compound  symmetry  case  functional  remark  result  experimental value
calcium copper platinum oxide Ca7CuPt2O12  C2, monoclinic  -  DSH  doubtful  theoretical widest gap near the Fermi level 5.408 eV  -
RuAgO3  Pmmm  neutral O vacancy (4-fold site), 30-atom cell, from the pure elements  LDA  doubtful: it includes the strain energy of another functional's geometry  defect formation energy 3.2 eV  -
WGe2  I4/mmm  Ru substituting for W, 1 in 9  SCAN+rVV10  -  density of states within about 0.4 eV of the Fermi level 0.272 states/eV per atom  -
barium zinc antimonide BaZn2Sb2  P4/nmm, tetragonal  -  PET-OMat-S (machine-learned potential)  -  shear modulus (Hill average) 13.39 GPa; Young's modulus (Hill average) 36.44 GPa; elastic constant C11 59.67 GPa; elastic constant C12 42.67 GPa; elastic constant C13 30.10 GPa; elastic constant C33 66.92 GPa  -
intermetallic TaNb5Mo6 (0 0 1)  Immm, orthorhombic  20.3 Å thick layer  r²SCAN  -  density of states within about 0.2 eV of the Fermi level 0.722 states/eV per atom  -
Mo3S3SeTe2  Cm, monoclinic  isolated sheet, 1 layer thick  vdW-DF3-opt1  -  hole mass (harmonic mean over directions) 0.942 m_e  -
TiMg2SiN4  Pmn21, orthorhombic  neutral copper in an interstitial position (Cu_i), 32 atoms per supercell, pure elements as reference  MACE-MPA-0 (machine-learned potential)  -  defect formation energy 3.0 eV  -
Zr8CN2 (0 1 0)  C2/m, monoclinic  11.5 Å thick layer  MS-B86bl  doubtful: it includes the strain energy of another functional's geometry  surface energy 1.8 J/m²  -
RhSrGeSi2  I4mm, tetragonal  neutral germanium monovacancy (V_Ge), 25 atoms per supercell, pure elements as reference  r²SCAN  -  defect formation energy 1.5 eV  -
indium gallium antimonide In4Ga3Sb7  I-4m2, tetragonal  substitutional aluminum impurity at the gallium site (Al_Ga) (site 2 of 2), 1 of 6 replaced  HSE  doubtful: it includes the strain energy of another functional's geometry  substitution energy -0.1 eV  -
antiperovskite InSc3N  -  substitutional tungsten impurity at the indium site (W_In), 1 of 8 replaced  HSE  -  density of states within about 0.4 eV of the Fermi level 0.294 states/eV per atom  -
ilmenite-type TiZnO3  -  -  HISS  -  theoretical smallest direct gap 5.658 eV  band gap = 3.06 eV
Mg4Zr5  I4/mmm  (100) surface, 14.1 Å film  EAM (force field)  -  surface energy 1.4 J/m²  -
intermetallic Pt5Al  P-62m, hexagonal  -  WC  -  theoretical band gap 0.0 eV  -
Cu3SbSe4  I-42m, tetragonal  -  TM  -  density of states within about 0.4 eV of the Fermi level 0.362 states/eV per atom  -
intermetallic Ag2Cu2In (10-11)  R-3m, rhombohedral  5.0 Å thick layer  PET-OMat-S (machine-learned potential)  -  surface energy 0.6 J/m²  -